## Si3C (P3m1), under 10 GPa pressure
WC results
computed band gap: 0.00 eV